Simulation summary

| Compound | Symmetry | System | Theory | Base-10 logarithm of the donor concentration in solid solution (atoms/cm³) |
|---|---|---|---|---|
| K2LiInAs2 | No. 64 | - | py-sc-fermi, on r2SCAN+rVV10's energies with HSE06's band edges | 17.5 |
| CaGeO3 (calcium metagermanate) | No. 63 | put: Y, on: Ca, density: saturated, kelvin: 300, level: hse06-edges | py-sc-fermi, on r2SCAN's energies with HSE06's band edges | 19.2 |